Simulation summary

Task: estimate the r2SCAN result for Zr2NbC3 in Pnma.
Answer: elongation ratio of the Wulff shape 1, Wulff shape flatness 1.004, proportion of the equilibrium particle surface occupied by the dominant facet type 67 %, surface energy weighted by Wulff facet area fractions 1.56 J/m^2, formation energy of a 5-nanometer particle -0.707 eV/atom and equilibrium crystal shape (ECS) sphericity Ψ 0.81